r2SCAN gives FrBeF₃ in Pnma a formation enthalpy of -3.3 eV atom⁻¹.
r2SCAN+rVV10 gives Cs2DyErSe4 in P-3m1 a formation enthalpy of -2.0 eV atom⁻¹.
r2SCAN predicts that La₂EuB₁₀O₁₉ in C2 has a formation enthalpy of -2.9 eV atom⁻¹.
r2SCAN predicts that CaIrGe₂ in Cmcm has a formation enthalpy of -0.6 eV atom⁻¹.
r2SCAN gives Mo₂CrPtN in P4/mmm a formation enthalpy of -0.3 eV atom⁻¹.
r2SCAN gives TlYCu₂F₈ in I422 a formation enthalpy of -2.7 eV atom⁻¹.
r2SCAN+rVV10 gives Rb₂TcI₄Br₂ in C2/m a formation enthalpy of -1.1 eV atom⁻¹.
r2SCAN gives CdRhIO6 in P-31c a formation enthalpy of -0.8 eV atom⁻¹.